First-principles data

Q: What does r2SCAN meta-GGA give for cubic ZnS (F-43m) with I at 6.25% of the S positions and a dopant density of 1.6 × 10²¹ /cm³ (periodic array of neutral dopants, at the undoped r2SCAN lattice, no spin-orbit coupling) (remark: not checked against measurements)?
A: The EF − EC (rigid-band approximation, undoped host at the same electron concentration) is 1.178 eV and the N(EF) of the undoped host with rigid bands filled to the same electron concentration is 8.2e+21 per eV per cm³.

Task: estimate the TASK on r2SCAN geometries result for hexagonal wurtzite-phase CdS, space group P6₃mc (No. 186), with Cl on 6.25% of the S sites (1.2×10^21 cm^-3) (periodic array of neutral dopants, at the undoped r2SCAN+rVV10 lattice, no spin-orbit coupling) (remark: not checked against measurements).
Answer: electron Fermi energy (EF − Ec) with the donors replaced by host atoms and their electrons compensated by jellium 1.227 eV